r²SCAN+U run on Sr3InCrO6 (R-3c) finished: average electron effective mass = 0.45 m_0
r²SCAN run on orthorhombic Tl2Au4S3 (Pmmn) finished: average electron effective mass = 0.39 m_0
r²SCAN run on triclinic Ba4Bi2O9 (P-1) finished: average electron effective mass = 0.92 m_0
r²SCAN+U run on orthorhombic UBrF2 (Cmcm) finished: average electron effective mass = 5.60 m_0
r²SCAN run on BaAg2Ta2O7 (I4/mmm) finished: average electron effective mass = 0.61 m_0
r²SCAN+U run on Rb4La3CeO8 (R-3m) finished: average electron effective mass = 0.72 m_0
r²SCAN run on RhSBr (F-43m) finished: average electron effective mass = 0.48 m_0
r²SCAN+U run on triclinic ordered Sr0.5Ca3.5Mn3AlO10 (P1) finished: average electron effective mass = 0.69 m_0